Li5InSn (R3m)
functional: r²SCAN
D<sub>calc</sub>: 3.49 g/cm³
formation energy ΔE<sub>cp</sub> relative to the most competing phases: 4 meV atom⁻¹
cohesive energy per atom: 2.33 eV/atom
density of states at the Fermi energy: 0.22 per eV per atom

Ni<sub>6</sub>InTe<sub>2</sub> (I4mm, tetragonal)
functional: LDA
D<sub>calc</sub>: 9.30 g/cm³
formation energy ΔE<sub>cp</sub> relative to the most competing phases: 2 meV atom⁻¹
density of states at the Fermi energy: 0.59 per eV per atom

AgMg<sub>15</sub>Si<sub>8</sub>O<sub>32</sub> (C2/m, monoclinic)
functional: r2SCAN0
D<sub>calc</sub>: 3.85 g/cm³
formation energy ΔE<sub>cp</sub> relative to the most competing phases: 76 meV atom⁻¹

Ca<sub>2</sub>CeO<sub>4</sub> (Pbam, orthorhombic)
functional: r²SCAN
D<sub>calc</sub>: 4.66 g/cm³
formation energy ΔE<sub>cp</sub> relative to the most competing phases: 39 meV atom⁻¹
cohesive energy per atom: 6.18 eV/atom